With GGA-PBE, we obtain for rhombohedral Ti$_3$HfCP$_3$ [R3m, no. 160] a density of states within about 0.2 eV of the Fermi level of 0.482 states/eV per atom.